DFT results

With PBEsol+DMFT, we obtain for 2H-NbS2 a largest lasting moment of a d shell in the paramagnet of 0.244 μB, a largest instantaneous moment of a d shell of 1.689 μB and a mass enhancement of the quasiparticles of 1.177.
Calculations on Co8Fe (I4/mmm, no. 139) (-1% [100] uniaxial strain) with PBEsol+DMFT yield a largest lasting moment of a d shell in the paramagnet of 1.655 μB, a largest instantaneous moment of a d shell of 2.327 μB and a mass enhancement of the quasiparticles of 2.253.
Calculations on Cr2ZrB4 (Immm, no. 71) with PBEsol+DMFT yield a largest lasting moment of a d shell in the paramagnet of 0.604 μB, a largest instantaneous moment of a d shell of 2.014 μB and a mass enhancement of the quasiparticles of 1.510.
Calculations on PdMn (P4/mmm, no. 123) with PBEsol+DMFT yield a largest lasting moment of a d shell in the paramagnet of 3.848 μB and a largest instantaneous moment of a d shell of 3.947 μB.